At the DFT-PBEsol level, Li2RbPSe4 (space group I-42m) shows a bulk modulus K of 26 GPa.
According to DFT-PBEsol, YCu2Sn (space group Fm-3m) has a bulk modulus K of 100 GPa.
At the PET-MAD-S 1.6 (machine-learned potential) level, Cu<sub>2</sub>HgSiSe<sub>4</sub> (space group I-42m, no. 121) shows a bulk modulus K of 63 GPa.
At the PET-OMat-S (machine-learned potential) level, Hf<sub>4</sub>CoP (space group I422, no. 97) shows a bulk modulus K of 132 GPa.
At the DFT-r2SCAN level, CaTa<sub>2</sub>O<sub>6</sub> (space group P-31m, no. 162) shows a bulk modulus K of 116 GPa.
According to DFT-HSE06, Zr5Mo (space group C2/m) has a bulk modulus K of 98 GPa.
According to DFT-HSE06, FeCo<sub>2</sub>PtN (space group P4/mmm, no. 123) has a bulk modulus K of 178 GPa.
At the DFT-HSE06 level, La2Rh4NiPtB2 (space group I4/mmm, No. 139) shows a bulk modulus K of 177 GPa.
At the DFT (LDA) level, Ga2Se2Te (space group R-3m) shows a bulk modulus K of 43 GPa.
According to PET-OMat-S (machine-learned potential), BeHgMgSe<sub>3</sub> (space group Imm2, no. 44) has a bulk modulus K of 51 GPa.
According to DFT-PBEsol, K5BrI4 (space group I4/mmm) has a bulk modulus K of 13 GPa.
According to PET-OMat-S (machine-learned potential), SrCa<sub>2</sub>In<sub>2</sub>As<sub>4</sub> (space group C2/m, no. 12) has a bulk modulus K of 34 GPa.
According to PET-OMAD-S (machine-learned potential), V<sub>5</sub>RuSi<sub>2</sub> (space group P-4m2, no. 115) has a bulk modulus K of 207 GPa.
According to SevenNet-0 (machine-learned potential), Ag2CdSiSSe3 (space group Cm) has a bulk modulus K of 45 GPa.
At the SevenNet-l3i5 (machine-learned potential) level, HfAgPtPd (space group Pmmm, no. 47) (remark: doubtful: it relaxed to a cell whose proportions differ from the given one's by over 8%) shows a bulk modulus K of 167 GPa.
At the DFT-PBEsol level, BaAgZn<sub>2</sub>Ga (space group Imm2, no. 44) shows a bulk modulus K of 55 GPa.
According to MACE-MPA-0 (machine-learned potential), V<sub>2</sub>Nb<sub>2</sub>CN<sub>3</sub> (space group Amm2, no. 38) has a bulk modulus K of 326 GPa.
According to MACE-MPA-0 (machine-learned potential), CaAg<sub>2</sub>GeSi (space group I4mm, no. 107) has a bulk modulus K of 64 GPa.
At the DFT-PBEsol level, pyrite-type Ir<sub>3</sub>Te<sub>8</sub> (space group R-3, no. 148) shows a bulk modulus K of 79 GPa.
According to DFT-HSE06, Y6ZnAg (space group I4/mmm) has a bulk modulus K of 44 GPa.
According to DFT-PBEsol, KRbLaBiSe4 (space group P2/m) has a bulk modulus K of 35 GPa.
At the DFT-PBEsol level, BaCuZnAl (space group R3m) shows a bulk modulus K of 50 GPa.
According to DFT-PBEsol, chalcopyrite MgSiP2 (space group I-42d) has a bulk modulus K of 76 GPa.
According to DFT-PBEsol, NbCuSn (space group P6<sub>3</sub>/mmc, no. 194) has a bulk modulus K of 155 GPa.